{"compound": "GePt4Si3", "space_group": "Pm", "method": "SevenNet-0 (machine-learned potential)", "formation energy from the elements [eV per atom]": -0.64}
{"compound": "lanthanum yttrium oxide (LaYO3)", "space_group": "P3m1", "system": "Zr substituting for Y (Zr_Y), 1 in 6", "method": "PET-OMat-S (machine-learned potential)", "substitution energy E_sub [eV]": 1.39}
{"compound": "zirconium titanate (ZrTiO4)", "space_group": "Pmc21", "system": "(110) facet, 3.6 Å film", "method": "PBEsol", "electron affinity [eV]": 3.65}
{"compound": "(100) HInO2 surface", "space_group": "Pmn21", "system": "9.9 Å film", "method": "r2SCAN", "remark": "doubtful: it includes the strain energy of another functional's geometry", "surface energy per unit area [J/m²]": 1.37}
{"compound": "(100) Hg2In surface", "space_group": "I4/mmm", "system": "7.3 Å film", "method": "LDA (VWN)", "DOS within ~0.2 eV of EF [states/eV per atom]": 0.493}
{"compound": "Cu2ZnSnS4", "space_group": "I-4", "system": "neutral Cu vacancy (site 1 of 2), 32-atom cell, from the pure elements", "method": "PBE", "formation energy E_f [eV]": 0.79}
{"compound": "HfSn2", "system": "slab model of the (0001) surface, about 13 Å thick, with In for the outermost Sn", "method": "vdW-DF-C09", "DOS within ~0.2 eV of EF [states/eV per atom]": 0.615}
{"compound": "indium monotelluride (InTe)", "space_group": "I4/mcm", "system": "(101) facet, 5.4 Å film", "method": "PBEsol", "surface energy per unit area [J/m²]": 0.22}